First-principles data

At the r²SCAN level, GaBAs2(11-20) (P3m1) (11.0 Å thick film) shows a theoretical smallest direct gap of 1.109 eV. At the MACE-MPA-0 (machine-learned potential) level, the Se_N defect in Ti4N2AsSb (P-6m2) (site fraction 1/8) shows a substitution energy of 3.01 eV.